DFT results

| Formula | Symmetry | Method | Result |
|---|---|---|---|
| NaZr2CO2 | No. 164 | DFT-r2SCAN | phonon-limited resistivity at 300 K along the best direction 20.36 μΩ cm; ratio of the highest to the lowest resistivity by direction 78.61; phonon-limited resistivity at 77 K by Ziman's formula in r2SCAN 2.27 μΩ cm; rise of the phonon-limited resistivity with temperature at 300 K in r2SCAN 0.44 % per K; Drude lifetime of the electrons at 300 K in r2SCAN 8.6 fs; plasma energy in r2SCAN 4.33 eV |
| CaCu | No. 63 | DFT-PBEsol | phonon-limited resistivity at 300 K along the best direction 5.72 μΩ cm; ratio of the highest to the lowest resistivity by direction 2.40; phonon-limited resistivity at 77 K by Ziman's formula 1.57 μΩ cm; rise of the phonon-limited resistivity with temperature at 300 K 0.35 % per K; Drude lifetime of the electrons at 300 K 23.3 fs; plasma energy in PBEsol 4.88 eV |
| MgB | No. 194 | DFT-PBEsol | phonon-limited resistivity at 300 K along the best direction 5.70 μΩ cm; ratio of the highest to the lowest resistivity by direction 1.90; phonon-limited resistivity at 77 K by Ziman's formula 0.30 μΩ cm; rise of the phonon-limited resistivity with temperature at 300 K 0.56 % per K; Drude lifetime of the electrons at 300 K 25.8 fs; plasma energy in PBEsol 5.30 eV |
| Ba3Al2Sn2 | Immm | DFT-PBEsol | phonon-limited resistivity at 300 K along the best direction 44.90 μΩ cm; ratio of the highest to the lowest resistivity by direction 15.25; phonon-limited resistivity at 77 K by Ziman's formula 17.53 μΩ cm; rise of the phonon-limited resistivity with temperature at 300 K 0.35 % per K; Drude lifetime of the electrons at 300 K 13.0 fs; plasma energy in PBEsol 2.06 eV |
| Rh2FeAl | Fm-3m | DFT-PBEsol | phonon-limited resistivity at 300 K along the best direction 6.46 μΩ cm; mean spin polarisation of a current that phonons alone scatter 96 %; size of the mean spin polarisation of a current that phonons alone scatter 96 %; largest spin polarisation along any direction of a current that phonons alone scatter 96 % |
| Li2Pt2H3 | No. 65 | DFT-r2SCAN | phonon-limited resistivity at 300 K along the best direction 3.05 μΩ cm |
| NbGeSb | No. 129 | DFT-PBEsol | phonon-limited resistivity at 300 K along the best direction 31.79 μΩ cm; ratio of the highest to the lowest resistivity by direction 1.40; phonon-limited resistivity at 77 K by Ziman's formula 4.75 μΩ cm; rise of the phonon-limited resistivity with temperature at 300 K 0.37 % per K; Drude lifetime of the electrons at 300 K 28.3 fs; plasma energy in PBEsol 2.22 eV |
| full-Heusler HfMnRh2 | - | DFT-PBEsol | phonon-limited resistivity at 300 K along the best direction 9.50 μΩ cm; mean spin polarisation of a current that phonons alone scatter 24 %; size of the mean spin polarisation of a current that phonons alone scatter 24 %; largest spin polarisation along any direction of a current that phonons alone scatter 24 % |
| ordered ScTe0.5Se0.5 | No. 187 | DFT-PBEsol | phonon-limited resistivity at 300 K along the best direction 38.81 μΩ cm; ratio of the highest to the lowest resistivity by direction 1.29; phonon-limited resistivity at 77 K by Ziman's formula 7.13 μΩ cm; rise of the phonon-limited resistivity with temperature at 300 K 0.36 % per K; Drude lifetime of the electrons at 300 K 11.8 fs; plasma energy in PBEsol 3.01 eV |
| LaAu2 | No. 139 | DFT-PBEsol | phonon-limited resistivity at 300 K along the best direction 17.00 μΩ cm; ratio of the highest to the lowest resistivity by direction 1.15; phonon-limited resistivity at 77 K by Ziman's formula 4.25 μΩ cm; rise of the phonon-limited resistivity with temperature at 300 K 0.34 % per K; Drude lifetime of the electrons at 300 K 9.0 fs; plasma energy in PBEsol 5.40 eV |
| La3SiH4 | No. 123 | DFT-PBEsol | phonon-limited resistivity at 300 K along the best direction 49.82 μΩ cm; ratio of the highest to the lowest resistivity by direction 1.21; phonon-limited resistivity at 77 K by Ziman's formula 10.12 μΩ cm; rise of the phonon-limited resistivity with temperature at 300 K 0.369 % per K; Drude lifetime of the electrons at 300 K 12.8 fs; plasma energy in PBEsol 2.60 eV |
| LaRu2GeSi | No. 107 | DFT-r2SCAN | phonon-limited resistivity at 300 K along the best direction 10.78 μΩ cm; ratio of the highest to the lowest resistivity by direction 2.55; phonon-limited resistivity at 77 K by Ziman's formula in r2SCAN 2.83 μΩ cm; rise of the phonon-limited resistivity with temperature at 300 K in r2SCAN 0.37 % per K; Drude lifetime of the electrons at 300 K in r2SCAN 16.2 fs; plasma energy in r2SCAN 4.08 eV |
| LiAg6In | No. 225 | DFT-PBEsol | phonon-limited resistivity at 300 K along the best direction 4.86 μΩ cm; ratio of the highest to the lowest resistivity by direction 1.00; phonon-limited resistivity at 77 K by Ziman's formula 0.94 μΩ cm; rise of the phonon-limited resistivity with temperature at 300 K 0.35 % per K; Drude lifetime of the electrons at 300 K 18.9 fs; plasma energy in PBEsol 7.31 eV |
| Ta2CrRu | Fm-3m | DFT-PBEsol | phonon-limited resistivity at 300 K along the best direction 8.90 μΩ cm; ratio of the highest to the lowest resistivity by direction 1.00; phonon-limited resistivity at 77 K by Ziman's formula 1.05 μΩ cm; rise of the phonon-limited resistivity with temperature at 300 K 0.38 % per K; Drude lifetime of the electrons at 300 K 36.1 fs; plasma energy in PBEsol 3.90 eV |
| V2ZnC | P63/mmc | DFT-PBEsol | phonon-limited resistivity at 300 K along the best direction 48.01 μΩ cm; ratio of the highest to the lowest resistivity by direction 1.08; phonon-limited resistivity at 77 K by Ziman's formula 5.71 μΩ cm; rise of the phonon-limited resistivity with temperature at 300 K 0.40 % per K; Drude lifetime of the electrons at 300 K 18.2 fs; plasma energy in PBEsol 2.33 eV |
| LiPt | No. 187 | DFT-PBEsol | phonon-limited resistivity at 300 K along the best direction 3.39 μΩ cm; ratio of the highest to the lowest resistivity by direction 3.40; phonon-limited resistivity at 77 K by Ziman's formula 0.72 μΩ cm; rise of the phonon-limited resistivity with temperature at 300 K 0.36 % per K; Drude lifetime of the electrons at 300 K 23.5 fs; plasma energy in PBEsol 6.85 eV |